Simulation summary

Crystal & Symmetry & Case & Method & Remark & Result \\
\hline
diamond cubic Si & Fd-3m & Al on Si's site next to interstitial C, charge 0, spin 1/2, about C2v symmetry, nucleus: Si with 4 Si at 2.34 to 2.36 Å, 5.26 Å from the atom with the most spin, mean of 4 alike & PBEsol on HSE06 geometries & - & spin density integrated over the atom's Voronoi cell 0.013 electrons \\
rutile tin dioxide & - & Sn-site Al, charge 0, spin 1/2, about C2v symmetry, nucleus: Sn with 6 O at 2.07 to 2.10 Å, 3.67 Å from the atom with the most spin, mean of 2 alike & PBEsol on HSE06 geometries & - & spin density integrated over the atom's Voronoi cell -0.002 electrons \\
β-silicon nitride & - & C–vacancy complex (C_{N}–V_{N}), charge +1, spin 1/2, on the N site with 3 Si at a mean 1.74 Å and the N site with 3 Si at a mean 1.74 Å, about C1 symmetry, nucleus: Si with 4 N at 1.72 to 1.75 Å, 4.47 Å from the atom with the most spin & r2SCAN on HSE06 geometries & this charge is never the stable one & spin density integrated over the atom's Voronoi cell 0.003 electrons \\
4H-silicon carbide & - & B–F complex (B_{C}–F_{C}), 4H polytype, charge +1, spin 1/2, on the quasi-cubic site of C and the quasi-cubic site of C, about C1 symmetry, nucleus: Si with 2 C at 1.83 to 1.84 Å and 1 B at 1.87 Å, 3.42 Å from the atom with the most spin & PBEsol on HSE06 geometries & this charge is never the stable one & spin density integrated over the atom's Voronoi cell 0.133 electrons \\
sinoite (disilicon dinitride oxide) & - & C–vacancy complex (C_{N}–V_{O}), charge 0, spin 1/2, about C1 symmetry, nucleus: Si with 1 O at 1.63 Å, 2 N at 1.72 to 1.73 Å and 1 C at 1.81 Å, 1.81 Å from the atom with the most spin & HSE06 hybrid DFT & - & spin density integrated over the atom's Voronoi cell 0.018 electrons; N_s↑ − N_s↓ in the atom's PAW sphere -0.004 electrons; integrated p spin density inside the atomic PAW sphere -0.005 electrons; d-orbital spin population in the atom's PAW sphere 0.009 electrons \\
monoclinic HfO2 & P21/c & La on Hf's site next to a vacancy of O, charge +2, spin 1/2, on the O site with 3 Hf at a mean 2.08 Å, about C1 symmetry, nucleus: La with 8 O at 2.22 to 3.26 Å, part of the defect, 3.26 Å from the atom with the most spin & PBEsol on HSE06 geometries & - & spin density integrated over the atom's Voronoi cell -0.003 electrons \\
monoclinic zirconia & - & vacancy–H complex (V_{O}–H_{i}), charge -2, spin 1/2, on the O site with 4 Zr at a mean 2.21 Å, about C1 symmetry, nucleus: Zr with 1 H at 2.07 Å and 6 O at 2.07 to 2.31 Å, 3.27 Å from the atom with the most spin & DD-PBE0 on HSE06 geometries & - & spin density integrated over the atom's Voronoi cell 0.098 electrons \\
rock-salt magnesium oxide & - & O-site P, charge +2, spin 1/2, about C2 symmetry, nucleus: P with 1 O at 1.74 Å and 4 Mg at 2.24 to 2.41 Å, part of the defect and with the most spin & HSE06 hybrid DFT & this charge is never the stable one & spin density integrated over the atom's Voronoi cell 0.574 electrons; N_s↑ − N_s↓ in the atom's PAW sphere 0.011 electrons; integrated p spin density inside the atomic PAW sphere 0.381 electrons; d-orbital spin population in the atom's PAW sphere 0.007 electrons \\
wurtzite zinc oxide & - & N–vacancy complex (N_{O}–V_{Zn}), charge 0, spin 1/2, about C1 symmetry, nucleus: Zn with 3 O at 1.96 to 2.02 Å and 1 N at 1.99 Å, 1.99 Å from the atom with the most spin & r2SCAN on HSE06 geometries & this charge is never the stable one & spin density integrated over the atom's Voronoi cell 0.010 electrons \\
ordered Hf0.5Zr0.5O2 & Pc, No. 7 & Hf-site Ti, polar orthorhombic phase, Hf and Zr in alternate (001) planes, charge +2, spin 1, about C1 symmetry, nucleus: Ti with 7 O at 1.90 to 2.21 Å, part of the defect, 2.21 Å from the atom with the most spin & r2SCAN on HSE06 geometries & a lower, rearranged state exists & spin density integrated over the atom's Voronoi cell -0.053 electrons \\
hexagonal La2O3 & P-3m1 & vacancy of O, charge -2, spin 1, on the O site with 4 La at a mean 2.39 Å, about C3v symmetry, nucleus: La with 7 O at 2.36 to 2.78 Å, 5.43 Å from the atom with the most spin, mean of 3 alike & PBEsol on HSE06 geometries & - & spin density integrated over the atom's Voronoi cell 0.035 electrons \\
zinc-blende Si0.5Ge0.5 & F-43m, No. 216 & P–vacancy complex (P_{Ge}–V_{Si}), an ordered alloy, charge -2, spin 1/2, about Cs symmetry, nucleus: Si with 4 Ge at 2.40 to 2.42 Å, 6.32 Å from the atom with the most spin, mean of 2 alike & PBEsol on HSE06 geometries & - & spin density integrated over the atom's Voronoi cell 0.015 electrons \\